Relaxed structures from a DFT study of the ligand transfer O* + COCl2 → O-COCl* + Cl*, which hands Cl to a top Al atom (originally bonded to 3 O) on bare amorphous Al2O3

They can include metastable forms and reference structures, such as a clean host or a free molecule. Learned potentials proposed many of the starting structures, and made any amorphous part.

A slab (Al36CCl2H6O58), relaxed in r2SCAN+rVV10 with the first 52 atoms held:
103
Lattice="10.3634 0 0 -0.0736 10.699 0 0 0 27.5" pbc="T T F"
H 0.559 4.656 6
H 9.607 0.713 6.199
H 5.632 10.403 6.731
O 0.467 5.129 6.829
O 9.748 10.666 6.761
H 9.216 6.821 7.071
O 5.081 10.394 7.52
H 5.85 3.325 7.611
H 1.074 0.032 7.696
O 8.667 6.339 7.703
O 9.895 2.857 7.856
O 7.309 9.059 7.923
O 7.394 1.112 8.008
O 5.21 2.731 8.013
O 2.407 3.369 8.13
Al 9.449 4.684 8.081
Al 1.776 5.05 8.104
O 2.843 6.349 8.106
Al 8.641 10.293 8.097
O 1.708 0.529 8.281
Al 1.059 2.227 8.485
Al 5.694 1.061 8.626
O 7.882 4.029 8.639
O 9.609 8.793 8.656
Al 8.473 2.212 8.85
Al 5.698 9.097 8.78
Al 8.071 7.672 8.858
O 3.776 9.044 9.201
Al 3.864 3.176 9.336
O 0.419 4.942 9.326
O 9.387 0.712 9.424
Al 3.141 7.388 9.432
O 4.031 1.361 9.509
O 6.329 7.542 9.528
Al 2.936 10.63 9.5
O 5.972 10.427 9.972
Al 6.879 4.149 10.114
O 0.801 2.328 10.245
O 5.134 4.168 10.174
Al 10.305 8.272 10.16
O 1.593 7.613 10.329
O 9.011 7.104 10.36
O 7.605 2.534 10.503
O 2.728 4.054 10.619
Al 0.226 0.58 10.739
O 4.096 6.629 10.674
Al 0.954 4.024 10.781
O 1.936 10.629 10.955
O 7.274 5.504 11.122
Al 5.875 6.843 11.183
O 9.971 9.604 11.252
Al 4.009 4.947 11.604
Al 5.865 10.117 11.68
Al 8.942 6.022 11.761
Al 8.11 1.832 11.995
O 10.129 4.62 11.981
Al 1.886 7.189 12.059
O 9.784 1.356 12.169
O 6.255 8.4 12.164
O 7.282 0.339 12.415
O 0.16 7.334 12.518
O 2.477 5.625 12.626
O 5.22 5.93 12.644
O 4.391 10.553 12.59
O 4.533 3.462 12.718
Al 2.489 10.374 12.691
Al 10.105 8.993 12.892
O 2.607 8.517 12.964
O 2.258 1.439 13.332
O 7.546 2.713 13.471
O 8.537 5.875 13.485
O 0.787 10.23 13.544
Al 0.429 1.279 13.675
O 8.56 8.987 13.744
Al 3.435 2.603 13.847
Al 6.894 8.356 13.834
Al 5.887 3.24 13.865
Al 9.886 4.632 13.872
Al 7.905 10.61 14.026
O 0.009 2.933 14.182
Al 4.879 0.034 14.366
Al 2.392 5.368 14.395
Al 5.125 6.042 14.365
O 4.954 1.802 14.546
O 6.379 9.938 14.603
O 9.141 0.898 14.805
O 0.708 5.61 14.781
Al 2.744 8.354 14.789
Al 8.73 2.618 14.925
O 2.958 3.858 14.895
O 6.083 4.638 14.935
O 3.54 6.673 14.914
O 6.438 7.086 14.865
Al 7.74 5.759 15.12
O 3.568 9.829 15.099
O 8.72 4.277 15.366
Al 0 7.003 15.584
O 1.224 8.147 15.586
O 8.78 6.827 16.098
O 7.341 2.146 16.321
C 6.747 2.645 17.248
Cl 5.239 2.055 17.753
Cl 7.35 3.951 18.16

A slab (Al36CCl2H6O58), relaxed in r2SCAN+rVV10 with the first 52 atoms held:
103
Lattice="10.3634 0 0 -0.0736 10.699 0 0 0 27.5" pbc="T T F"
H 0.559 4.656 6
H 9.607 0.713 6.199
H 5.632 10.403 6.731
O 0.467 5.129 6.829
O 9.748 10.666 6.761
H 9.216 6.821 7.071
O 5.081 10.394 7.52
H 5.85 3.325 7.611
H 1.074 0.032 7.696
O 8.667 6.339 7.703
O 9.895 2.857 7.856
O 7.309 9.059 7.923
O 7.394 1.112 8.008
O 5.21 2.731 8.013
O 2.407 3.369 8.13
Al 9.449 4.684 8.081
Al 1.776 5.05 8.104
O 2.843 6.349 8.106
Al 8.641 10.293 8.097
O 1.708 0.529 8.281
Al 1.059 2.227 8.485
Al 5.694 1.061 8.626
O 7.882 4.029 8.639
O 9.609 8.793 8.656
Al 8.473 2.212 8.85
Al 5.698 9.097 8.78
Al 8.071 7.672 8.858
O 3.776 9.044 9.201
Al 3.864 3.176 9.336
O 0.419 4.942 9.326
O 9.387 0.712 9.424
Al 3.141 7.388 9.432
O 4.031 1.361 9.509
O 6.329 7.542 9.528
Al 2.936 10.63 9.5
O 5.972 10.427 9.972
Al 6.879 4.149 10.114
O 0.801 2.328 10.245
O 5.134 4.168 10.174
Al 10.305 8.272 10.16
O 1.593 7.613 10.329
O 9.011 7.104 10.36
O 7.605 2.534 10.503
O 2.728 4.054 10.619
Al 0.226 0.58 10.739
O 4.096 6.629 10.674
Al 0.954 4.024 10.781
O 1.936 10.629 10.955
O 7.274 5.504 11.122
Al 5.875 6.843 11.183
O 9.971 9.604 11.252
Al 4.009 4.947 11.604
Al 5.889 10.109 11.679
Al 8.947 6.034 11.779
Al 8.093 1.83 11.995
O 10.15 4.616 12.004
Al 1.831 7.176 12.052
O 6.293 8.393 12.148
O 9.777 1.371 12.177
O 7.249 0.37 12.477
O 0.107 7.345 12.499
O 4.397 10.537 12.546
O 2.458 5.627 12.619
O 5.207 5.949 12.648
O 4.572 3.485 12.704
Al 2.526 10.352 12.693
O 2.544 8.512 12.938
Al 10.092 9.021 12.929
O 2.345 1.488 13.219
O 7.579 2.802 13.41
Al 0.595 1.376 13.516
O 8.522 5.828 13.498
O 0.767 10.315 13.552
Al 3.497 2.628 13.825
Al 6.911 8.341 13.825
O 8.543 9.063 13.779
Al 5.923 3.274 13.853
Al 9.89 4.65 13.892
Al 7.789 10.63 14.141
O 0.004 2.878 14.199
Al 4.848 0.041 14.325
Al 2.389 5.382 14.383
Al 5.127 6.059 14.369
O 4.998 1.807 14.518
O 6.273 9.86 14.594
O 0.713 5.579 14.823
Al 2.684 8.367 14.76
Al 8.723 2.635 14.862
O 2.95 3.858 14.863
O 6.082 4.654 14.931
O 3.529 6.696 14.905
O 6.445 7.086 14.865
O 3.418 9.922 14.951
Al 7.735 5.75 15.147
O 8.662 0.978 15.19
O 8.7 4.237 15.425
O 1.176 8.138 15.536
Al 0.078 6.892 15.867
O 8.776 6.805 16.095
Cl 1.189 3.779 17.529
O 0.669 6.296 17.64
C 0.932 5.289 18.247
Cl 1.094 5.32 19.953

A slab (Al36CCl2H6O58), relaxed in r2SCAN+rVV10 with the first 52 atoms held:
103
Lattice="10.3634 0 0 -0.0736 10.699 0 0 0 27.5" pbc="T T F"
H 0.559 4.656 6
H 9.607 0.713 6.199
H 5.632 10.403 6.731
O 0.467 5.129 6.829
O 9.748 10.666 6.761
H 9.216 6.821 7.071
O 5.081 10.394 7.52
H 5.85 3.325 7.611
H 1.074 0.032 7.696
O 8.667 6.339 7.703
O 9.895 2.857 7.856
O 7.309 9.059 7.923
O 7.394 1.112 8.008
O 5.21 2.731 8.013
O 2.407 3.369 8.13
Al 9.449 4.684 8.081
Al 1.776 5.05 8.104
O 2.843 6.349 8.106
Al 8.641 10.293 8.097
O 1.708 0.529 8.281
Al 1.059 2.227 8.485
Al 5.694 1.061 8.626
O 7.882 4.029 8.639
O 9.609 8.793 8.656
Al 8.473 2.212 8.85
Al 5.698 9.097 8.78
Al 8.071 7.672 8.858
O 3.776 9.044 9.201
Al 3.864 3.176 9.336
O 0.419 4.942 9.326
O 9.387 0.712 9.424
Al 3.141 7.388 9.432
O 4.031 1.361 9.509
O 6.329 7.542 9.528
Al 2.936 10.63 9.5
O 5.972 10.427 9.972
Al 6.879 4.149 10.114
O 0.801 2.328 10.245
O 5.134 4.168 10.174
Al 10.305 8.272 10.16
O 1.593 7.613 10.329
O 9.011 7.104 10.36
O 7.605 2.534 10.503
O 2.728 4.054 10.619
Al 0.226 0.58 10.739
O 4.096 6.629 10.674
Al 0.954 4.024 10.781
O 1.936 10.629 10.955
O 7.274 5.504 11.122
Al 5.875 6.843 11.183
O 9.971 9.604 11.252
Al 4.009 4.947 11.604
Al 5.89 10.109 11.68
Al 8.946 6.034 11.778
Al 8.096 1.831 11.995
O 10.146 4.614 12.002
Al 1.834 7.176 12.053
O 6.296 8.393 12.147
O 9.779 1.369 12.178
O 7.251 0.37 12.476
O 0.11 7.347 12.502
O 2.458 5.628 12.622
O 5.207 5.95 12.648
O 4.398 10.534 12.55
O 4.578 3.481 12.702
Al 2.527 10.356 12.686
O 2.548 8.516 12.933
Al 10.095 9.024 12.929
O 2.351 1.489 13.215
O 7.584 2.798 13.414
Al 0.603 1.379 13.515
O 8.525 5.834 13.498
O 0.773 10.318 13.55
Al 3.503 2.628 13.828
Al 6.913 8.34 13.825
O 8.546 9.064 13.782
Al 5.927 3.272 13.853
Al 9.884 4.641 13.89
Al 7.789 10.632 14.14
O 0.001 2.875 14.195
Al 4.849 0.038 14.33
Al 2.389 5.377 14.39
Al 5.122 6.058 14.369
O 5.003 1.803 14.517
O 6.276 9.859 14.594
O 0.71 5.571 14.818
Al 2.687 8.367 14.752
Al 8.729 2.63 14.871
O 2.965 3.861 14.862
O 6.084 4.656 14.928
O 3.525 6.7 14.905
O 6.442 7.086 14.865
O 3.431 9.911 14.97
Al 7.73 5.746 15.144
O 8.654 0.973 15.203
O 8.696 4.238 15.418
O 1.163 8.15 15.512
Al 0.067 6.892 15.819
O 8.771 6.806 16.098
O 0.724 6.345 17.61
C 0.572 6.947 18.641
Cl 10.153 8.45 18.748
Cl 1.151 6.321 20.124

A slab (Al36CCl2H6O58), relaxed in r2SCAN+rVV10 with the first 52 atoms held:
103
Lattice="10.3634 0 0 -0.0736 10.699 0 0 0 27.5" pbc="T T F"
H 0.559 4.656 6
H 9.607 0.713 6.199
H 5.632 10.403 6.731
O 0.467 5.129 6.829
O 9.748 10.666 6.761
H 9.216 6.821 7.071
O 5.081 10.394 7.52
H 5.85 3.325 7.611
H 1.074 0.032 7.696
O 8.667 6.339 7.703
O 9.895 2.857 7.856
O 7.309 9.059 7.923
O 7.394 1.112 8.008
O 5.21 2.731 8.013
O 2.407 3.369 8.13
Al 9.449 4.684 8.081
Al 1.776 5.05 8.104
O 2.843 6.349 8.106
Al 8.641 10.293 8.097
O 1.708 0.529 8.281
Al 1.059 2.227 8.485
Al 5.694 1.061 8.626
O 7.882 4.029 8.639
O 9.609 8.793 8.656
Al 8.473 2.212 8.85
Al 5.698 9.097 8.78
Al 8.071 7.672 8.858
O 3.776 9.044 9.201
Al 3.864 3.176 9.336
O 0.419 4.942 9.326
O 9.387 0.712 9.424
Al 3.141 7.388 9.432
O 4.031 1.361 9.509
O 6.329 7.542 9.528
Al 2.936 10.63 9.5
O 5.972 10.427 9.972
Al 6.879 4.149 10.114
O 0.801 2.328 10.245
O 5.134 4.168 10.174
Al 10.305 8.272 10.16
O 1.593 7.613 10.329
O 9.011 7.104 10.36
O 7.605 2.534 10.503
O 2.728 4.054 10.619
Al 0.226 0.58 10.739
O 4.096 6.629 10.674
Al 0.954 4.024 10.781
O 1.936 10.629 10.955
O 7.274 5.504 11.122
Al 5.875 6.843 11.183
O 9.971 9.604 11.252
Al 4.009 4.947 11.604
Al 5.904 10.108 11.671
Al 8.951 6.053 11.801
Al 8.109 1.832 11.993
O 10.149 4.635 12.018
Al 1.828 7.169 12.046
O 6.308 8.389 12.136
O 9.786 1.378 12.177
O 7.261 0.371 12.48
O 0.099 7.333 12.486
O 4.414 10.536 12.521
O 2.459 5.626 12.623
O 5.207 5.951 12.642
O 4.569 3.458 12.658
Al 2.534 10.361 12.693
O 2.545 8.516 12.906
Al 10.118 9.012 12.943
O 2.347 1.497 13.199
O 7.6 2.815 13.407
Al 0.605 1.387 13.518
O 0.774 10.327 13.545
O 8.521 5.861 13.56
Al 3.5 2.624 13.812
Al 5.915 3.222 13.785
Al 6.933 8.322 13.799
O 8.56 9.046 13.795
Al 9.918 4.691 13.918
Al 7.804 10.619 14.139
O 0.02 2.903 14.189
Al 4.871 0.037 14.295
Al 2.406 5.379 14.389
Al 5.102 6.064 14.354
O 5.014 1.793 14.481
O 6.285 9.834 14.581
Al 2.707 8.391 14.721
O 3.002 3.872 14.839
O 6.488 7.049 14.84
Al 8.756 2.643 14.864
O 6.024 4.604 14.855
O 0.739 5.608 14.852
O 3.536 6.723 14.884
O 3.413 9.954 14.887
Al 7.564 5.557 15.11
O 8.671 0.984 15.172
O 8.731 4.259 15.428
O 1.186 8.201 15.46
Al 0.502 6.822 16.142
O 9.061 6.977 16.331
O 7.302 5.902 17.04
C 8.24 6.664 17.27
Cl 1.273 6.046 17.948
Cl 8.433 7.382 18.808

A slab (Al36CCl2H6O58), relaxed in r2SCAN+rVV10 with the first 52 atoms held:
103
Lattice="10.3634 0 0 -0.0736 10.699 0 0 0 27.5" pbc="T T F"
H 0.559 4.656 6
H 9.607 0.713 6.199
H 5.632 10.403 6.731
O 0.467 5.129 6.829
O 9.748 10.666 6.761
H 9.216 6.821 7.071
O 5.081 10.394 7.52
H 5.85 3.325 7.611
H 1.074 0.032 7.696
O 8.667 6.339 7.703
O 9.895 2.857 7.856
O 7.309 9.059 7.923
O 7.394 1.112 8.008
O 5.21 2.731 8.013
O 2.407 3.369 8.13
Al 9.449 4.684 8.081
Al 1.776 5.05 8.104
O 2.843 6.349 8.106
Al 8.641 10.293 8.097
O 1.708 0.529 8.281
Al 1.059 2.227 8.485
Al 5.694 1.061 8.626
O 7.882 4.029 8.639
O 9.609 8.793 8.656
Al 8.473 2.212 8.85
Al 5.698 9.097 8.78
Al 8.071 7.672 8.858
O 3.776 9.044 9.201
Al 3.864 3.176 9.336
O 0.419 4.942 9.326
O 9.387 0.712 9.424
Al 3.141 7.388 9.432
O 4.031 1.361 9.509
O 6.329 7.542 9.528
Al 2.936 10.63 9.5
O 5.972 10.427 9.972
Al 6.879 4.149 10.114
O 0.801 2.328 10.245
O 5.134 4.168 10.174
Al 10.305 8.272 10.16
O 1.593 7.613 10.329
O 9.011 7.104 10.36
O 7.605 2.534 10.503
O 2.728 4.054 10.619
Al 0.226 0.58 10.739
O 4.096 6.629 10.674
Al 0.954 4.024 10.781
O 1.936 10.629 10.955
O 7.274 5.504 11.122
Al 5.875 6.843 11.183
O 9.971 9.604 11.252
Al 4.009 4.947 11.604
Al 5.891 10.116 11.674
Al 8.96 6.05 11.785
Al 8.102 1.832 11.996
O 10.145 4.62 12.008
Al 1.83 7.171 12.044
O 6.291 8.394 12.137
O 9.782 1.382 12.175
O 7.255 0.37 12.48
O 0.098 7.326 12.473
O 4.404 10.545 12.536
O 2.455 5.628 12.626
O 4.574 3.466 12.672
O 5.205 5.958 12.652
Al 2.527 10.367 12.689
O 2.544 8.522 12.898
Al 10.118 9.003 12.951
O 2.339 1.506 13.21
O 7.592 2.81 13.414
Al 0.592 1.383 13.523
O 8.536 5.849 13.529
O 0.773 10.329 13.536
Al 3.497 2.632 13.819
Al 5.915 3.235 13.811
Al 6.909 8.332 13.799
O 8.548 9.037 13.789
Al 9.912 4.657 13.89
Al 7.799 10.615 14.137
O 0.006 2.897 14.196
Al 4.852 0.038 14.315
Al 2.389 5.388 14.396
Al 5.093 6.065 14.368
O 5.004 1.798 14.497
O 6.275 9.841 14.585
Al 2.665 8.391 14.716
O 3.013 3.891 14.845
O 0.711 5.579 14.837
O 6.484 7.055 14.85
Al 8.743 2.636 14.879
O 6.053 4.63 14.875
O 3.517 6.732 14.894
O 3.401 9.939 14.91
Al 7.624 5.609 15.066
O 8.692 0.971 15.157
O 1.088 8.18 15.345
O 8.697 4.251 15.435
Al 0.346 6.833 16.051
O 8.833 6.817 16.145
C 8.28 7.253 17.273
Cl 6.974 6.111 17.742
O 8.552 8.208 17.905
Cl 0.978 6.203 17.958

A slab (Al36CCl2H6O58), relaxed in r2SCAN+rVV10 with the first 52 atoms held:
103
Lattice="10.3634 0 0 -0.0736 10.699 0 0 0 27.5" pbc="T T F"
H 0.559 4.656 6
H 9.607 0.713 6.199
H 5.632 10.403 6.731
O 0.467 5.129 6.829
O 9.748 10.666 6.761
H 9.216 6.821 7.071
O 5.081 10.394 7.52
H 5.85 3.325 7.611
H 1.074 0.032 7.696
O 8.667 6.339 7.703
O 9.895 2.857 7.856
O 7.309 9.059 7.923
O 7.394 1.112 8.008
O 5.21 2.731 8.013
O 2.407 3.369 8.13
Al 9.449 4.684 8.081
Al 1.776 5.05 8.104
O 2.843 6.349 8.106
Al 8.641 10.293 8.097
O 1.708 0.529 8.281
Al 1.059 2.227 8.485
Al 5.694 1.061 8.626
O 7.882 4.029 8.639
O 9.609 8.793 8.656
Al 8.473 2.212 8.85
Al 5.698 9.097 8.78
Al 8.071 7.672 8.858
O 3.776 9.044 9.201
Al 3.864 3.176 9.336
O 0.419 4.942 9.326
O 9.387 0.712 9.424
Al 3.141 7.388 9.432
O 4.031 1.361 9.509
O 6.329 7.542 9.528
Al 2.936 10.63 9.5
O 5.972 10.427 9.972
Al 6.879 4.149 10.114
O 0.801 2.328 10.245
O 5.134 4.168 10.174
Al 10.305 8.272 10.16
O 1.593 7.613 10.329
O 9.011 7.104 10.36
O 7.605 2.534 10.503
O 2.728 4.054 10.619
Al 0.226 0.58 10.739
O 4.096 6.629 10.674
Al 0.954 4.024 10.781
O 1.936 10.629 10.955
O 7.274 5.504 11.122
Al 5.875 6.843 11.183
O 9.971 9.604 11.252
Al 4.009 4.947 11.604
Al 5.903 10.108 11.671
Al 8.951 6.053 11.801
Al 8.109 1.831 11.993
O 10.149 4.634 12.019
Al 1.829 7.17 12.047
O 6.308 8.389 12.136
O 9.787 1.377 12.178
O 7.26 0.371 12.479
O 0.1 7.334 12.487
O 4.412 10.534 12.524
O 2.46 5.627 12.622
O 5.208 5.95 12.642
O 4.568 3.457 12.658
Al 2.532 10.36 12.692
O 2.546 8.516 12.91
Al 10.116 9.013 12.942
O 2.347 1.495 13.199
O 7.6 2.814 13.407
Al 0.605 1.386 13.519
O 0.774 10.325 13.546
O 8.521 5.861 13.559
Al 3.5 2.622 13.811
Al 5.915 3.22 13.784
Al 6.932 8.322 13.799
O 8.56 9.047 13.794
Al 9.918 4.69 13.919
Al 7.802 10.62 14.139
O 0.02 2.901 14.19
Al 4.87 0.035 14.298
Al 2.406 5.378 14.388
Al 5.103 6.063 14.354
O 5.013 1.791 14.48
O 6.286 9.833 14.582
Al 2.709 8.389 14.726
O 3 3.87 14.838
O 6.489 7.049 14.839
Al 8.757 2.643 14.864
O 6.025 4.603 14.854
O 0.739 5.608 14.851
O 3.537 6.72 14.884
O 3.419 9.949 14.9
Al 7.565 5.556 15.109
O 8.67 0.984 15.172
O 8.732 4.259 15.426
O 1.192 8.197 15.47
Al 0.502 6.818 16.146
O 9.059 6.978 16.329
O 7.303 5.899 17.04
C 8.237 6.667 17.268
Cl 1.259 6.031 17.952
Cl 8.425 7.393 18.802

A slab (Al36CCl2H6O58), relaxed in r2SCAN+rVV10 with the first 52 atoms held:
103
Lattice="10.3634 0 0 -0.0736 10.699 0 0 0 27.5" pbc="T T F"
H 0.559 4.656 6
H 9.607 0.713 6.199
H 5.632 10.403 6.731
O 0.467 5.129 6.829
O 9.748 10.666 6.761
H 9.216 6.821 7.071
O 5.081 10.394 7.52
H 5.85 3.325 7.611
H 1.074 0.032 7.696
O 8.667 6.339 7.703
O 9.895 2.857 7.856
O 7.309 9.059 7.923
O 7.394 1.112 8.008
O 5.21 2.731 8.013
O 2.407 3.369 8.13
Al 9.449 4.684 8.081
Al 1.776 5.05 8.104
O 2.843 6.349 8.106
Al 8.641 10.293 8.097
O 1.708 0.529 8.281
Al 1.059 2.227 8.485
Al 5.694 1.061 8.626
O 7.882 4.029 8.639
O 9.609 8.793 8.656
Al 8.473 2.212 8.85
Al 5.698 9.097 8.78
Al 8.071 7.672 8.858
O 3.776 9.044 9.201
Al 3.864 3.176 9.336
O 0.419 4.942 9.326
O 9.387 0.712 9.424
Al 3.141 7.388 9.432
O 4.031 1.361 9.509
O 6.329 7.542 9.528
Al 2.936 10.63 9.5
O 5.972 10.427 9.972
Al 6.879 4.149 10.114
O 0.801 2.328 10.245
O 5.134 4.168 10.174
Al 10.305 8.272 10.16
O 1.593 7.613 10.329
O 9.011 7.104 10.36
O 7.605 2.534 10.503
O 2.728 4.054 10.619
Al 0.226 0.58 10.739
O 4.096 6.629 10.674
Al 0.954 4.024 10.781
O 1.936 10.629 10.955
O 7.274 5.504 11.122
Al 5.875 6.843 11.183
O 9.971 9.604 11.252
Al 4.009 4.947 11.604
Al 5.894 10.117 11.675
Al 8.96 6.049 11.785
Al 8.102 1.833 11.998
O 10.146 4.617 12.009
Al 1.828 7.172 12.044
O 6.292 8.395 12.135
O 9.782 1.383 12.175
O 7.255 0.371 12.484
O 0.096 7.328 12.473
O 4.404 10.546 12.533
O 2.454 5.628 12.625
O 4.575 3.468 12.673
O 5.204 5.958 12.651
Al 2.527 10.367 12.688
O 2.544 8.522 12.895
Al 10.116 9.005 12.951
O 2.34 1.509 13.205
O 7.593 2.813 13.416
Al 0.596 1.385 13.518
O 8.536 5.844 13.528
O 0.771 10.332 13.537
Al 3.497 2.634 13.818
Al 5.916 3.235 13.813
Al 6.908 8.333 13.798
O 8.545 9.042 13.79
Al 9.909 4.651 13.892
Al 7.791 10.616 14.147
O -0.002 2.888 14.204
Al 4.849 0.039 14.313
Al 2.387 5.389 14.395
Al 5.092 6.065 14.367
O 5.002 1.799 14.497
O 6.268 9.837 14.585
Al 2.664 8.391 14.713
O 3.008 3.891 14.843
O 0.708 5.574 14.838
O 6.484 7.054 14.846
Al 8.735 2.634 14.89
O 6.051 4.631 14.877
O 3.516 6.732 14.893
O 3.393 9.943 14.903
Al 7.623 5.609 15.065
O 8.653 0.975 15.188
O 1.089 8.173 15.34
O 8.693 4.252 15.441
Al 0.339 6.832 16.047
O 8.828 6.826 16.132
C 8.267 7.303 17.24
Cl 6.975 6.166 17.755
O 8.528 8.288 17.828
Cl 0.951 6.214 17.964
